1. VW4 (space group I4/mmm), (110) surface: r2SCAN work function φ 4.8 eV
2. triclinic SnAgF6 (space group No. 2): HSE06 calculated bandgap 2.9 eV
3. zinc-blende GaN (space group No. 216), Si_Ga: a hydrogen-like model (on r²SCAN's band mass) (remark: a hydrogen-like estimate) donor ionization energy 0.03 eV, deepest defect transition level, from the nearer of the VBM and CBM 0.03 eV
4. NpB6O12 (space group C2/c): r²SCAN+rVV10 (remark: the magnetic order is undecided) maximum magnetic moment on an individual atom 0.78 μ_B, saturation magnetization 0.06 T, FM stabilisation energy against the most favourable competing order 0.0 meV per magnetic atom
5. Sr2BiVO6 (space group Cmc21): derived from HSE06, and from the study of self-trapping (r²SCAN, with the carrier's self-interaction removed), with any spin-orbit correction calculated self-trapped electron level above the VBM (any SOC correction included in the gap) 1.97 eV
6. monoclinic Nb5Sn6Se16 (space group No. 5): r²SCAN+rVV10, with faces that a learned potential relaxed and DFT didn't 5 nm particle formation energy from slabs optimized with a machine learning potential rather than DFT -0.650 eV atom⁻¹
7. Ba2Ti5O9 (space group P4/mmm): r2SCAN (remark: the magnetic order is undecided) maximum magnetic moment on an individual atom 0.35 μ_B, saturation magnetization 0.02 T, spin polarization ratio at the Fermi energy (absolute value) 37 %, FM stabilisation energy against the most favourable competing order -4 meV per magnetic atom
8. monoclinic Al7In3Sb10 (space group No. 8), (1 0 0) facet: r²SCAN+rVV10 surface formation energy 0.6 J/m²